{"compound": "Cl_O defect in a-In-Zn-O (In/Zn = 2/1)", "system": "at an O site originally bonded to Zn at 1.96 Å, Zn at 2.04 Å, In at 2.13 Å, In at 2.20 Å", "method": "DFT-HSE06", "remark": "a learned potential made the glass; not checked against measurements; one site in one model", "reaction energy of filling the O vacancy (negative if favourable) (from ½Cl2, charge 0 when empty and +1 when filled, Fermi level at the conduction band minimum) [eV]": -1.80, "reaction energy of filling the O vacancy (negative if favourable) (from ½Cl2, charge +2 when empty and +1 when filled, Fermi level at the conduction band minimum) [eV]": -1.16}
{"compound": "N on O's site in amorphous In-Ga-Zn oxide (In:Ga:Zn = 3:1:1)", "system": "at an O site originally bonded to Ga at 2.00 Å, In at 2.19 Å, In at 2.32 Å, In at 2.34 Å", "method": "HSE06 (relaxed in HSE06)", "remark": "a learned potential made the glass; not checked against measurements, and a related check on crystals missed; one site in one model", "reaction energy of filling the O vacancy (negative if favourable) (from ½N2, charge 0 when empty and -1 when filled, Fermi level at the conduction band minimum) [eV]": -0.11, "reaction energy of filling the O vacancy (negative if favourable) (from ½N2, charge +2 when empty and -1 when filled, Fermi level at the conduction band minimum) [eV]": 0.54}
{"compound": "Cl_O in low-density a-InGaZnO4 (5.53 g/cm³)", "system": "mean over sites", "method": "HISS", "remark": "a learned potential made the glass; not checked against measurements; the sites that gave a value needn't be typical", "reaction energy of filling the O vacancy (negative if favourable) (from ½Cl2, charge 0 when empty and +1 when filled, Fermi level at the conduction band minimum) [eV]": -1.66, "reaction energy of filling the O vacancy (negative if favourable) (from ½Cl2, charge +2 when empty and +1 when filled, Fermi level at the conduction band minimum) [eV]": -2.52}
{"compound": "Cl_O defect in a-Ga-Zn-O (Ga/Zn = 2/1)", "system": "at an O site originally bonded to Ga at 1.84 Å, Ga at 1.88 Å, Zn at 1.96 Å", "method": "DFT-HSE06", "remark": "a learned potential made the glass; not checked against measurements; one site in one model", "reaction energy of filling the O vacancy (negative if favourable) (from ½Cl2, charge 0 when empty and +1 when filled, Fermi level at the conduction band minimum) [eV]": -1.46, "reaction energy of filling the O vacancy (negative if favourable) (from ½Cl2, charge +2 when empty and +1 when filled, Fermi level at the conduction band minimum) [eV]": -2.63}
{"compound": "fluorine incorporated in place of oxygen in an amorphous oxide of In, Ga and Zn in the atomic ratio 1:3:6", "system": "at an O site originally bonded to Ga at 1.87 Å, Ga at 1.95 Å, Zn at 1.99 Å, Zn at 2.33 Å", "method": "HISS", "remark": "a learned potential made the glass; not checked against measurements; one site in one model", "reaction energy of filling the O vacancy (negative if favourable) (from ½F2, charge 0 when empty and +1 when filled, Fermi level at the conduction band minimum) [eV]": -4.38, "reaction energy of filling the O vacancy (negative if favourable) (from ½F2, charge +2 when empty and +1 when filled, Fermi level at the conduction band minimum) [eV]": -4.98}
{"compound": "fluorine incorporated in place of oxygen in an amorphous oxide of In, Ga and Zn in the atomic ratio 2:1:3", "system": "at an O site originally bonded to Zn at 1.98 Å, Zn at 2.08 Å, In at 2.17 Å, In at 2.22 Å", "method": "HSE06 (relaxed in HSE06)", "remark": "a learned potential made the glass; not checked against measurements; one site in one model", "reaction energy of filling the O vacancy (negative if favourable) (from ½F2, charge 0 when empty and +1 when filled, Fermi level at the conduction band minimum) [eV]": -4.98, "reaction energy of filling the O vacancy (negative if favourable) (from ½F2, charge +2 when empty and +1 when filled, Fermi level at the conduction band minimum) [eV]": -4.70}
{"compound": "nitrogen incorporated in place of oxygen in an amorphous oxide of In, Ga and Zn in the atomic ratio 1:4:1", "system": "at an O site originally bonded to Ga at 1.85 Å, Ga at 1.90 Å, Ga at 2.13 Å, Zn at 2.20 Å", "method": "DFT-HSE06", "remark": "a learned potential made the glass; not checked against measurements, and a related check on crystals missed; one site in one model", "reaction energy of filling the O vacancy (negative if favourable) (from ½N2, charge 0 when empty and -1 when filled, Fermi level at the conduction band minimum) [eV]": -0.17, "reaction energy of filling the O vacancy (negative if favourable) (from ½N2, charge +2 when empty and -1 when filled, Fermi level at the conduction band minimum) [eV]": -0.35}
{"compound": "F_O defect in a-In-Ga-O (In/Ga = 1/5)", "system": "at an O site originally bonded to Ga at 1.87 Å, Ga at 1.89 Å, In at 2.13 Å", "method": "HSE06 (relaxed in HSE06)", "remark": "a learned potential made the glass; not checked against measurements; one site in one model", "reaction energy of filling the O vacancy (negative if favourable) (from ½F2, charge 0 when empty and +1 when filled, Fermi level at the conduction band minimum) [eV]": -4.31}
{"compound": "nitrogen incorporated in place of oxygen in an amorphous oxide of In, Ga and Zn in the atomic ratio 5:1:3", "system": "at an O site originally bonded to Zn at 2.06 Å, In at 2.09 Å, In at 2.12 Å, In at 2.46 Å", "method": "HSE06 (relaxed in HSE06)", "remark": "a learned potential made the glass; not checked against measurements, and a related check on crystals missed; one site in one model", "reaction energy of filling the O vacancy (negative if favourable) (from ½N2, charge 0 when empty and -1 when filled, Fermi level at the conduction band minimum) [eV]": 1.09}
{"compound": "Cl_O defect in a-Ga-Zn-O (Ga/Zn = 1/2)", "system": "at an O site originally bonded to Ga at 1.83 Å, Ga at 1.85 Å, Zn at 1.99 Å", "method": "DFT-r2SCAN", "remark": "a learned potential made the glass; not checked against measurements; one site in one model; includes a lasting rearrangement of the glass", "reaction energy of filling the O vacancy (negative if favourable) (from ½Cl2, charge 0 when empty and +1 when filled, Fermi level at the conduction band minimum) [eV]": -2.13, "reaction energy of filling the O vacancy (negative if favourable) (from ½Cl2, charge +2 when empty and +1 when filled, Fermi level at the conduction band minimum) [eV]": -3.16}
{"compound": "F on O's site in amorphous In-Ga oxide (In:Ga = 1:1)", "system": "at an O site originally bonded to Ga at 1.84 Å, Ga at 1.84 Å, In at 2.18 Å", "method": "DFT-r2SCAN", "remark": "a learned potential made the glass; not checked against measurements; one site in one model", "reaction energy of filling the O vacancy (negative if favourable) (from ½F2, charge 0 when empty and +1 when filled, Fermi level at the conduction band minimum) [eV]": -4.60, "reaction energy of filling the O vacancy (negative if favourable) (from ½F2, charge +2 when empty and +1 when filled, Fermi level at the conduction band minimum) [eV]": -4.09}
{"compound": "nitrogen substituting for oxygen in amorphous In2O3", "system": "at an O site originally bonded to In at 2.07 Å, In at 2.08 Å, In at 2.14 Å", "method": "DFT-HSE06", "remark": "a learned potential made the glass; not checked against measurements, and a related check on crystals missed; one site in one model", "reaction energy of filling the O vacancy (negative if favourable) (from ½N2, charge 0 when empty and -1 when filled, Fermi level at the conduction band minimum) [eV]": 1.53, "reaction energy of filling the O vacancy (negative if favourable) (from ½N2, charge +2 when empty and -1 when filled, Fermi level at the conduction band minimum) [eV]": 2.61}